Calculated properties

When orthorhombic Y3Rh2Ga9 (space group Immm) is calculated with r²SCAN, the resistivity times mean free path along worst axis is 31.5 ×10⁻¹⁶ Ω m².
When orthorhombic CuZrTiS4 (space group Imma) is calculated with r²SCAN, the resistivity times mean free path along worst axis is 37.4 ×10⁻¹⁶ Ω m² and the spin polarisation of current is 31 %.
We ran r²SCAN on monoclinic Pd8BiTe2 (space group C2/m) and found that its resistivity times mean free path along worst axis is 26.6 ×10⁻¹⁶ Ω m².
We ran r²SCAN on monoclinic Sr2ZnSn3 (space group Cm) and found that its resistivity times mean free path along worst axis is 96.4 ×10⁻¹⁶ Ω m².
We ran r²SCAN on rhombohedral Mg2SbSe (space group R-3m) and found that its resistivity times mean free path along worst axis is 712 ×10⁻¹⁶ Ω m².
When monoclinic V4Co2Ir3 (space group C2/m) is calculated with r²SCAN, the resistivity times mean free path along worst axis is 25.5 ×10⁻¹⁶ Ω m².
When hexagonal CaRh6SiP3 (space group P-6m2) is calculated with r²SCAN, the resistivity times mean free path along worst axis is 22.9 ×10⁻¹⁶ Ω m².
We ran r²SCAN on Mn3CoRh12 (space group P4/mmm) and found that its resistivity times mean free path along worst axis is 11.6 ×10⁻¹⁶ Ω m² and its spin polarisation of current is 1 %.
We ran r²SCAN on orthorhombic CaPd4 (space group Imma) and found that its resistivity times mean free path along worst axis is 22.2 ×10⁻¹⁶ Ω m².
We ran r²SCAN on Sr2MgAg7 (space group P-4m2) and found that its resistivity times mean free path along worst axis is 16.6 ×10⁻¹⁶ Ω m².
We ran r2SCAN+rVV10 on AgMo6Se6 (space group C2/m) and found that its resistivity times mean free path along worst axis is 467 ×10⁻¹⁶ Ω m².
We ran r²SCAN on tetragonal Zr2Cu2Zn (space group P4/mbm) and found that its resistivity times mean free path along worst axis is 31.0 ×10⁻¹⁶ Ω m².
When monoclinic ordered Sr0.5Ca1.5Au (space group C2/m) is calculated with r²SCAN, the resistivity times mean free path along worst axis is 29.8 ×10⁻¹⁶ Ω m².
When Y3Ni2Zn4 (space group C2/m) is calculated with r²SCAN, the resistivity times mean free path along worst axis is 14.8 ×10⁻¹⁶ Ω m².
When Ba2IrPtGe (space group P4/nmm) is calculated with r²SCAN, the resistivity times mean free path along worst axis is 155 ×10⁻¹⁶ Ω m².
We ran r²SCAN on trigonal LaRhPdIn (space group P-3m1) and found that its resistivity times mean free path along worst axis is 22.3 ×10⁻¹⁶ Ω m².
When trigonal Y2Mg3Ag4 (space group P-3m1) is calculated with r²SCAN, the resistivity times mean free path along worst axis is 14.0 ×10⁻¹⁶ Ω m².
When Sr2Zn3In5 (space group Ibam) is calculated with r²SCAN, the resistivity times mean free path along worst axis is 18.2 ×10⁻¹⁶ Ω m².
When orthorhombic CaPd5Ga2 (space group Immm) is calculated with r²SCAN, the resistivity times mean free path along worst axis is 26.4 ×10⁻¹⁶ Ω m².
When Sc3Pt2Ga (space group P4/mmm) is calculated with r²SCAN, the resistivity times mean free path along worst axis is 24.4 ×10⁻¹⁶ Ω m².
When monoclinic La3Pd3Ag (space group C2/m) is calculated with r²SCAN, the resistivity times mean free path along worst axis is 28.5 ×10⁻¹⁶ Ω m².
We ran r²SCAN on tetragonal Sc3HfZn4 (space group P4/mmm) and found that its resistivity times mean free path along worst axis is 27.1 ×10⁻¹⁶ Ω m².
We ran r2SCAN+rVV10 on trigonal AgSb4Se7 (space group P-3m1) and found that its resistivity times mean free path along worst axis is 237 ×10⁻¹⁶ Ω m².
When rhombohedral PdSe2 (palladium diselenide) (space group R-3m) is calculated with r2SCAN+rVV10, the resistivity times mean free path along worst axis is 36.9 ×10⁻¹⁶ Ω m².
When hexagonal PdAg2F (space group P-6m2) is calculated with r²SCAN, the resistivity times mean free path along worst axis is 80.6 ×10⁻¹⁶ Ω m².
When orthorhombic La3MgO (space group Cmmm) is calculated with r2SCAN+rVV10, the resistivity times mean free path along worst axis is 24.5 ×10⁻¹⁶ Ω m².
We ran r²SCAN on ZrOs2 (space group P63/mmc) and found that its resistivity times mean free path along worst axis is 20.1 ×10⁻¹⁶ Ω m².
When orthorhombic BaPdAg2In (space group Imm2) is calculated with r²SCAN, the resistivity times mean free path along worst axis is 20.7 ×10⁻¹⁶ Ω m².
We ran r²SCAN on orthorhombic Sr5Pt2Ag2 (space group Cmce) and found that its resistivity times mean free path along worst axis is 45.8 ×10⁻¹⁶ Ω m².
When rhombohedral AgZnIn2 (space group R-3m) is calculated with r²SCAN, the resistivity times mean free path along worst axis is 13.8 ×10⁻¹⁶ Ω m².
We ran r²SCAN on Mg6IrZn (space group I4/mmm) and found that its resistivity times mean free path along worst axis is 23.9 ×10⁻¹⁶ Ω m².
We ran r2SCAN+rVV10 on orthorhombic La6SnS4 (space group Cmcm) and found that its resistivity times mean free path along worst axis is 45.1 ×10⁻¹⁶ Ω m² and its spin polarisation of current is -21 %.